According to PBE+D3(BJ), beta-GaSe in P63/mmc has a formation energy from the elements of -0.6 eV/atom. As measured, GaSe (phase not stated) has a formation enthalpy of -35 kcal/mol (298 K, combustion calorimetry).

At the MACE-MPA-0 (machine-learned potential) level, cubic CsRbAgInBr6 in F-43m, no. 216 shows a formation energy from the elements of -1.3 eV/atom.